## gaseous Co(C2Me2)(CO)2(NO)⁻, doublet, anion of: (2-butyne)dicarbonyl(nitrosyl)cobalt
ωB97X-D3(BJ) results
C2Me2-Co-N angle: 109 degrees